Calculated properties

Task: estimate the HISS result for tetragonal Al$_{5}$P$_{2}$AsN$_{2}$ [I$\bar{4}$m2].
Answer: lowest optical phonon frequency at Γ (imaginary shown as negative) 90.49 cm⁻¹

Task: estimate the vdW-DF2 result for hexagonal TaHfCS [P$\bar{6}$m2].
Answer: formation enthalpy -1.01 eV per atom

Q: What does SevenNet-0 (machine-learned potential) give for rhombohedral ZnHg$_{3}$Te$_{4}$ [R3m] (remark: without LO-TO splitting)?
A: The highest optical phonon frequency at Γ is 152 cm⁻¹.

Task: estimate the MACE-MPA-0 (machine-learned potential) result for tetragonal InGaSrS$_{4}$ [P4/nbm].
Answer: C$_{44}$ 15.57 GPa, Poisson's ratio ν$_{H}$ in the Hill approximation 0.269, longitudinal sound velocity v$_{l}$ (polycrystalline) 3.953 km/s, transverse elastic wave velocity in the polycrystal 2.223 km/s and Θ$_{D}$ (elastic) 249.6 K